Calculated properties

| Formula | Symmetry | Case | Method | Remark | Result |
|---|---|---|---|---|---|
| ethylenediamine-promoted aqueous Si-Si hydrolysis in Si(OH)₃-SiH₃ (Si cluster model) | - | 3 added explicit waters, c(etchant) = 1 mol/L, along the associative path | r2SCAN-D4/SMD//B3LYP-D4 | this method missed its lab check | ΔG(isolated reactants → H-transfer TS4) at 25 °C -7.5 kJ mol⁻¹; free energy of the product complex with respect to the isolated reactants at 25 °C -112.7 kJ mol⁻¹ |
| bare CoSi₂(111) slab whose topmost trilayer is Si–Co–Si | - | O atom (bonded to N, and to Si of the surface) of intact adsorbed NO, coverage 0.91 × 10¹⁴ cm⁻² | r2SCAN ΔSCF on r2SCAN+rVV10 geometries | not checked against measurements | oxygen 1s core-electron binding energy shift (ΔCEBE) from O bonded to 2 H in gaseous H₂O, after addition of the work function of the surface without adsorbate -3.44 eV; O 1s binding-energy shift excluding final-state relaxation, with the pre-adsorption surface work function added (reference: O bonded to 2 H in gas-phase H₂O) 1.87 eV; screening contribution ΔE_scr to the O 1s XPS shift from O with 2 H nearest neighbours in H₂O vapour, after adding the surface's pre-adsorption work function -5.31 eV |
| α-cristobalite SiO2(101) with 4.9 single silanols per nm² | - | reaction O-SiH(NMe2)2* + H2O2 → O-Si(NMe2)2(OH)* + H2O (oxidant's insertion; following O-H* + SiH(NMe2)3 → O-SiH(NMe2)2* + HNMe2; the grafted Si is bonded to one O of the surface), 1.63 nm² cell | transition-state theory on r2SCAN+rVV10 | not checked against measurements | log10 of the reaction rate per free site in s⁻¹ from the gas at 1 Torr and 100 °C 0.1; log10 of the reaction rate per free site in s⁻¹ from the gas at 1 Torr and 200 °C 0.4; log10 of the reaction rate per free site in s⁻¹ from the gas at 1 Torr and 300 °C 0.7; log10 of the reaction rate per free site in s⁻¹ from the gas at 1 Torr and 400 °C 0.9; common logarithm of the rate constant in s⁻¹ for the adsorbed reactant to cross the barrier at 100 °C 2.1; common logarithm of the rate constant in s⁻¹ for the adsorbed reactant to cross the barrier at 200 °C 4.5 |
| AlN | F-43m | inclusion of four hexagonally stacked layers on (111), both faces together | LDA on r2SCAN geometries | not checked against measurements | planar fault energy -309 mJ/m² |
| amorphous InGaZnO₄ cooled from the melt at 270 K/ps | - | Zn atom (bonded to 5 O; 3.87 Å from the defect) at an O vacancy holding one H (charge +1; as H on metal; the missing O was bonded to 2 In and 1 Ga; nearest metals Ga at 1.9 Å, In at 2.1 Å, In at 2.5 Å, Ga at 3.5 Å and In at 3.5 Å) | HSE06 on r2SCAN geometries | such values missed their lab check; a learned potential made the glass | ⁶⁷Zn quadrupole coupling constant (C_Q) 25.6 MHz |
| neutral V atom interacting with a neutral Ir atom in vacuum | - | state: lowest found, energy reference: free atoms | scalar-relativistic LDA | not checked against measurements | interaction energy ΔE_int at 0.3 Å 9832.3 eV; interaction energy ΔE_int at 0.35 Å 6555.9 eV; interaction energy ΔE_int at 0.4 Å 4466.8 eV; interaction energy ΔE_int at 0.45 Å 3124.6 eV; interaction energy ΔE_int at 0.5 Å 2246.1 eV; interaction energy ΔE_int at 0.6 Å 1228.3 eV |
| amorphous In-Ga-Zn oxide (In:Ga:Zn = 4:1:1) | - | O atom (bonded to 3 In; 3.98 Å from the defect) at interstitial H (charge +1; as a hydroxyl; nearest metals In at 2.6 Å, In at 2.6 Å, In at 2.7 Å, In at 3.2 Å and In at 3.5 Å) | r2SCAN meta-GGA | not checked against measurements; a learned potential made the glass; the structure isn't a minimum in HSE06; without the cell's charged background, about 0.2 eV higher per unit of positive charge; with the core hole its sign may differ | initial-state contribution to the O 1s binding energy shift from the average over O atoms in the defect-free film -0.18 eV; change in the atom's initial-state O 1s binding energy on introducing the defect 0.17 eV |
| the reaction SiF2CH3* → CH3* + SiF2* on W(110) | - | - | harmonic transition-state theory on r2SCAN+rVV10//rev-vdW-DF2 | the same calculation in rev-vdW-DF2 missed its lab check on barriers | log10 k_fwd (s⁻¹) at 200 °C 6.6; log10 k_fwd (s⁻¹) at 300 °C 7.6; log10 k_fwd (s⁻¹) at 400 °C 8.3; log10(k_rev/s⁻¹) at 300 °C, per site at unit coverages 4.4 |
| gas-phase dissociation InMe(SiH3)⁺ → InMe⁺ + SiH3 | - | - | ωB97M-V//ωB97X-D3(BJ) | not checked against measurements | energy of dissociation at 0 K 2.65 eV |
| neutral Ar atom interacting with a neutral Ga atom in vacuum | - | most stable electronic state found within the spin-unrestricted approach | scalar-relativistic r2SCAN | - | ⟨S²⟩ at 0.5 Å 0.76; ⟨S²⟩ at 0.6 Å 0.77; ⟨S²⟩ at 0.7 Å 0.76; ⟨S²⟩ at 0.8 Å 0.76; ⟨S²⟩ at 0.9 Å 0.76; ⟨S²⟩ at 1 Å 0.76 |
| polar orthorhombic (Pca21) HfO2 with Y on 12.5% of the cation sites and Ta on 12.5% of the cation sites | - | stress-free, one quasi-random Hf24Y4Ta4O64 cell, lowest unconstrained path found for polarization reversal in 32 formula units | HSE06 on r2SCAN+rVV10 geometries | - | calculated bandgap (at the transition state) 5.40 eV |
| non-crystalline Si₃N₄ with 4.3 surface NH₂ and 4.3 surface NH per square nanometer | - | reaction [C6H5S]* + HfCl4 → Cl* + [C6H5S]HfCl3 at a full inhibitor layer of benzenethiol (bound by PhSH + NH2* → C6H5S* + NH3; 3.4 per nm²), 1.16 nm² periodic slab model | r2SCAN+rVV10 | one patch of a glass that a learned potential made; the slab has a lower form | net Bader charge of the reacting Si atom at the TS 2.97 e; net Bader charge of the reacting S atom at the TS -0.45 e; net Bader charge of the reacting Hf atom at the TS 2.39 e; net Bader charge of the reacting Cl atom at the TS -0.69 e |
| zinc-blende GaAs | F-43m | vacancy of As next to a vacancy of Ga, charge 0, atom: As with 4 Ga at 2.40 to 2.50 Å, 4.0 Å from the defect | PBEsol ΔSCF on r2SCAN geometries | such values missed their lab check; one k-point can split like atoms by about 0.3 eV | As 3d core-level binding energy shift from the defect-free crystal 0.26 eV |
| the reaction cyclo[CH(O)CHCHCHCH]* → (Cp)* + O* on Mo(110) | - | - | harmonic transition-state theory on optB88-vdW//rev-vdW-DF2 | the same calculation in rev-vdW-DF2 missed its lab check on barriers | log10 k_fwd (s⁻¹) at 200 °C 11.5; log10 k_fwd (s⁻¹) at 300 °C 11.8; log10 k_fwd (s⁻¹) at 400 °C 12.1; log10(k_rev/s⁻¹) at 300 °C, per site at unit coverages -3.4 |
| gas-phase reaction InF₂Br⁻ → InF₂⁻ + Br | - | - | ωB97M-V//ωB97X-D3(BJ) | not checked against measurements | energy of dissociation at 0 K 2.34 eV |
| gaseous IrCp(CNMe) | - | name: (cyclopentadienyl)(methyl isocyanide)iridium | PBE0-D3(BJ)//ωB97X-D3(BJ) | not checked against measurements; a ground state's spin is unsure | vertical IE 6.19 eV; adiabatic ionization energy (AIE) 6.02 eV; EA_v 0.55 eV; EA_adiab 1.34 eV |